First-principles data

reaction Ru(tmm)(CO)3* + O* → Ru(CO)3* + CH2C(CH2)CH2O* on Ru(10-15) precovered with 8.9 O per nm², 1.69 nm² cell, tmm: trimethylenemethane by RPBE//rev-vdW-DF2 (remark: the layer rearranges into a higher form than its reference, and a lower one may exist; an adsorbed state may be short-lived; the layer rearranges into a lower form than its reference; the layer has a lower arrangement that the search missed; the barrier may be far too high, as the path may not begin at the reactant's lowest pose; the search may have missed a lower arrangement of the layer; the barrier may be too low, as DFT didn't follow the whole path; DFT didn't follow the whole path) -> activation energy E_a (reference: reactants adsorbed separately) 2.17 eV
reaction of H2O with Ge(GeH3)3(OGeH3) in water to give GeH4 and Ge(OH)(GeH3)2(OGeH3), undissociated molecules at 1 mol/L in pure water, no explicit solvent by ωB97M-V/SMD//B3LYP-D4 (remark: checked against only a few measurements) -> ΔG at 25 °C -12.9 kJ/mol, electronic energy difference ΔE_el (products minus reactants) 7.1 kJ/mol
Ru-for-Si substitution at the (131) twin boundary of C54-TiSi2, 1.37 solute atoms per nm², with a the shortest axis and c the longest by PBEsol (remark: not checked against measurements) -> energy of segregation from the same kind of site in bulk TiSi2 to the most stable site (negative if bound) -1.42 eV
surface step chd* → cyclo[CH2CHCHCHCHCH]* + H* on the Mo(110) surface carrying 2.9 preadsorbed (CH3)3CN per nm², 1.75 nm² cell, chd: 1,3-cyclohexadiene by rev-vdW-DF2 -> stretched C-H bond length in the TS geometry (bond breaking) 1.49 angstrom, magnitude of the TS imaginary frequency with the slab atoms held fixed 878 cm⁻¹, transition-state net Bader charge of the adsorbate -1.24 e, ΔZPE‡ (forward) -0.14 eV
4H-SiC (P63mc) doped with 7.6×10²⁰ cm⁻³ Ti (1.56% of the C sublattice), periodic array of neutral dopants, site beside 4 Si (quasi-cubic), at the undoped r2SCAN lattice, site symmetry m, no spin-orbit coupling by LAK on r2SCAN geometries (remark: not checked against measurements) -> calculated mean energy of the second-lowest Ti d level in the gap (above the valence band edge) 1.91 eV, calculated bottom of the second-lowest Ti d level in the gap (above the valence band edge) 1.80 eV, calculated top of the second-lowest Ti d level in the gap (above the valence band edge) 1.98 eV, filling of the second-lowest Ti d level in the gap 100 %, share on Ti of the second-lowest Ti d level in the gap 48 %
F-43m ZnTe containing 2.8×10²⁰ cm⁻³ of Al_Zn defects (1.56% of Zn sites), periodic array of neutral dopants, at the undoped r2SCAN+rVV10 lattice, no spin-orbit coupling by r2SCAN (remark: the same calculation in HSE06 missed its lab check) -> calculated band gap change of the undoped host at the same electron concentration in a jellium background -0.004 eV
gas-phase silylation Mo(CH2CHCH2)Cp(CO)2 + Si2Cl6 → Mo(SiCl3)Cp(CO)2 + SiCl3CH2CHCH2 by ωB97M-V//ωB97X-D3(BJ) -> Eckart tunneling correction factor for the highest transition state at 100 °C 1, Eckart tunneling correction factor for the highest transition state at 200 °C 1, Eckart tunneling correction factor for the highest transition state at 300 °C 1, Eckart tunneling correction factor for the highest transition state at 400 °C 1
cubic yttrium(III) oxide (space group Ia-3), Cu-for-Y substitution (CuY), on the Y site with 6 O neighbours at a mean 2.28 Å, net spin 2 μB at charge 0 and 1 μB at charge -1, in a metastable form at charge -1 by r2SCAN + one-dimensional multiphonon theory with HSE06 coupling (remark: the host also self-traps holes; from an extrapolated curve; other routes probably dominate; such values missed their lab check badly, and real capture can be far faster) -> σ_p (direct multiphonon, 300 K, q = -1) 3.3e-15 cm²
a-InGaZnO (In:Ga:Zn = 3:2:1), O atom (bonded to 1 In, 1 Ga and 1 Zn; 3.51 Å from the defect) at an O vacancy (charge +2; the missing O was bonded to 1 In and 2 Ga; nearest metals Ga at 1.9 Å, Ga at 2.1 Å, In at 2.1 Å, In at 3.3 Å and Ga at 3.5 Å) by r2SCAN (remark: such values missed their lab check; a learned potential made the glass; includes a lasting rearrangement of the glass) -> ¹⁷O QCC (C_Q) 3.38 MHz, η (EFG) 0.64
OH-terminated m-HfO2(001) (7.6 bridging OH nm⁻²), C atom (in CH3AlCl; bonded to 3 H and Al) of the adsorbed product of the step O-H* + AlMe2Cl → O-AlMeCl* + CH4, coverage 0.95 per nm² by PBEsol ΔSCF on r2SCAN+rVV10 geometries (remark: its lab check passed, but had no case like this; the product may have lower forms) -> BE(C 1s) relative to E_vac of the surface prior to adsorption (single-line experimental calibration) 288.17 eV
tetragonal HfO2:La,P (P42/nmc, 3.12% La and 3.12% P relative to all cations), stress-free, one quasi-random Hf30LaPO64 cell by r2SCAN+rVV10 (remark: this method missed its lab check; the tetragonal cell is distorted, and is tetragonal only on average; linear only in small fields) -> orientationally averaged static dielectric constant, clamped cell 40.8, lowest eigenvalue of the clamped static dielectric tensor 21.7, intermediate principal static dielectric constant at constant strain 47.2, largest principal static dielectric constant at fixed strain 53.6
bare (100)-oriented silicon surface with asymmetric dimers in a primitive (2×2) pattern, C atom (bonded to H and 2 C, and to Si of the surface; one of 2 alike) of intact adsorbed benzotriazole, coverage 0.85 per nm² by PBEsol ΔSCF on r2SCAN+rVV10 geometries (remark: not checked against measurements) -> core-level C 1s binding-energy shift (relative to C bonded to H and 2 C in gaseous benzotriazole, a mean over 2 such atoms) -0.67 eV